First-principles data

At the HISS level, a (1 1 0) slab of Hf-Co-Zn compound Hf5Co4Zn in P4/mmm (d_slab = 4.4 Å) shows a theoretical band-gap energy of 0.00 eV. According to HISS, a (1 0 1) slab of Pd-Au-Al compound Pd2Au2Al in I4/mmm (d_slab = 8.6 Å) has a theoretical band-gap energy of 0.00 eV. At the HISS level, the Mg-Fe-Sn compound MgFe4Sn6 in I-42m shows a theoretical band-gap energy of 0.00 eV. According to DFT-PBEsol, a (1 1 0) slab of lithium tantalum nitride (Li2Ta3N5) in C2/m (d_slab = 7.7 Å) has a theoretical band-gap energy of 0.00 eV. At the B1WC level, CsNa2Li3Bi2 in P3m1 shows a theoretical band-gap energy of 0.69 eV. According to HSE03, a (0 0 1) slab of cubic CrN (d_slab = 18.2 Å) (remark: not the ground state) has a theoretical band-gap energy of 0.00 eV. At the HISS level, a (1 1 0) slab of palladium nickel telluride (Pd2NiTe2) in Ibam (d_slab = 10.9 Å) shows a theoretical band-gap energy of 0.00 eV. At the MS1 level, the Ti-Pd-In-Bi compound Ti2Pd2InBi in I-42d shows a theoretical band-gap energy of 0.48 eV.